Calculated properties

We ran r2SCAN+rVV10 on AlN(0001) with 75% of the surface Al atoms terminated by NH2 and 25% by NH3, after replacement of 6.0 NH2/nm² with Br (A = 1.00 nm² per surface cell) (remark: a rebuilt layer, which a real surface needn't reach; the polar slab has an unscreened field) and found that its number of broken back bonds per cell is 3. We ran PBEsol on HSE06 geometries on an oxygen divacancy (V_{O}–V_{O}) in periclase (MgO) (charge +1, spin 1/2, about D2h symmetry, nucleus: Mg with 5 O at 2.03 to 2.10 Å, with the most spin, mean of 4 alike) and found that its ²⁵Mg quadrupolar coupling constant CQ is 4.49 MHz and its site spin magnetisation (Voronoi-cell integration) is 0.086 electrons. We ran r2SCAN-D4//ωB97X-D3(BJ) on the gas-phase EI fragmentation pathway SiHBrI2 + e⁻ → SiHI2 + Br⁺ + 2e⁻ (remark: not checked against measurements) and found that its thermochemical reaction threshold ΔE(0 K) is 15.46 eV. When an O atom (bonded to 4 In; 2.78 Å from the defect) at an O vacancy holding one H (charge +1; as H on metal; the missing O was bonded to 3 In; nearest metals In at 2.0 Å, In at 2.1 Å, In at 2.8 Å, In at 3.3 Å and In at 3.7 Å) in amorphous InZnO_x (In/Zn = 2/1) is calculated with DFT (r2SCAN) (remark: such values missed their lab check; a learned potential made the glass), the ¹⁷O QCC (C_Q) is -1.48 MHz and the electric field gradient asymmetry parameter is 0.60. We ran transition-state theory on RPBE with r2SCAN+rVV10's prefactor on a single titanium atom on the (100) face of copper (remark: the same calculation in r2SCAN+rVV10 missed its lab check on barriers; the prefactor is assumed, and may be tenfold off) and found that its kex per path, adatom ↔ surface atom (T = 25 °C) is 150 s⁻¹, its kex per path, adatom ↔ surface atom (T = 100 °C) is 18000 s⁻¹, its kex per path, adatom ↔ surface atom (T = 250 °C) is 4.3e+06 s⁻¹ and its kex per path, adatom ↔ surface atom (T = 400 °C) is 8.9e+07 s⁻¹. When F adatoms on the Si-terminated (011) surface of MnP-type RhSi (axes b < a < c) (lateral cell area: 1.58 nm²) is calculated with rev-vdW-DF2 (remark: not checked against measurements; the surface itself rearranges; at best metastable in rev-vdW-DF2; lies above a mixture of thinner and denser layers in rev-vdW-DF2; may be far too high, as forms that rebuild the surface were set aside), the integral formation energy per adsorbate at 13.9 nm⁻², referred to gaseous F2 is -3.47 eV and the integral formation energy per adsorbate at 15.2 nm⁻², referred to gaseous F2 is -3.39 eV. When H-covered Al(100) at a coverage of 0.8 H atoms/nm², starting from the clean surface (A = 1.27 nm² per surface cell) is calculated with r2SCAN+rVV10, the average Bader charge on added H atoms coordinated to 2 Al is -0.86 e and the mean H-Al bond distance for added H coordinated to 2 Al is 1.769 Å. We ran r2SCAN+SOC + Boltzmann transport with a constant mean free path on L12 Pt3Ag (r²SCAN geometry) (remark: the same calculation in r2SCAN missed its lab check) and found that its Hall carrier density at 295 K from the absolute value of the average Hall coefficient is 17.1 ×10²² cm⁻³ and its μH(295 K) per nm of mean free path is 0.482 cm²/Vs. We ran scalar-relativistic r2SCAN on an isolated pair of neutral Re and Au atoms (lowest electronic state found) and found that its energy difference ΔE between the second-lowest and lowest electronic configurations found at a separation of 0.5 Å is 0.28 eV, its energy difference ΔE between the second-lowest and lowest electronic configurations found at a separation of 0.6 Å is 0.28 eV, its energy difference ΔE between the second-lowest and lowest electronic configurations found at a separation of 0.7 Å is 0.19 eV, its energy difference ΔE between the second-lowest and lowest electronic configurations found at a separation of 0.8 Å is 0.50 eV, its energy difference ΔE between the second-lowest and lowest electronic configurations found at a separation of 0.9 Å is 0.39 eV and its energy difference ΔE between the second-lowest and lowest electronic configurations found at a separation of 1 Å is 0.30 eV. We ran optB88-vdW//rev-vdW-DF2 on *CH3NHCHCH2 → *CH3NHCCH2 + *H over Ni(111) (remark: not checked against measurements) and found that its reaction energy with each species adsorbed separately is 0.07 eV. We ran PBE0-D3(BJ) on gaseous GaH2(NEtMe) and found that its d_Ga-H (central atom-ligand bond) is 1.546 Å, its d_Ga-N (central atom-ligand bond) is 1.811 Å, its central Ga atomic charge from intrinsic atomic orbitals is 0.56 e and its net Bader charge on the Ga center is 1.29 e. When substitutional calcium on the indium site (Ca_{In}) in zinc-blende InP (F-43m) (defect charge -1, conc. 1E20 cm-3, temp. 300 K, relaxation-time approx., w/o free-carrier scattering) is calculated with HSE06 (partly with r2SCAN force constants) + T-matrix and Boltzmann transport (remark: the same calculation in r2SCAN missed its lab check on dopants that give free carriers; the defect's scattering is probably a little low), the phonon frequency at 50% cumulative lattice thermal conductivity is 1.2 THz and the MFP below which phonons contribute 50% of the lattice thermal conductivity is 280 nm.